[r2SCAN meta-GGA] Cu_Si substitutional defect at the coincidence-site interface of tetragonal-phase WSi2(110) and N-terminated TiN(111), solute replacing the most compressed Si atom, one per 0.71 nm², 4:9 surface-cell coincidence, 0.2° rotation, strain on TiN 1.2% and 0.4% (remark: not checked against measurements; an idealized interface, with no sites tried inside the TiN): segregation energy relative to a substitutional site in bulk WSi2 (negative = favorable segregation) = 0.40 eV
[r2SCAN meta-GGA] Ta on the Si site at the (112)[1-10] symmetric tilt grain boundary in C11b WSi2, on the Si site under the strongest compression, 1 solute/0.82 nm² (remark: not checked against measurements): segregation energy relative to a substitutional site in bulk WSi2 (negative = favorable segregation) = -0.32 eV